1. a-InGaZnO$_4$ model prepared by cooling at 3 K/ps, O atom (neighbours Ga at 1.84 Å (which has 4 O), Ga at 1.88 Å (4 O), In at 2.09 Å (6 O)), melt-quench model no. 7, without defects: HSE06 ΔSCF on r2SCAN geometries (remark: not checked against measurements; a learned potential made the glass) core-level O 1s binding-energy shift (relative to its element's mean in the defect-free film) 0.23 eV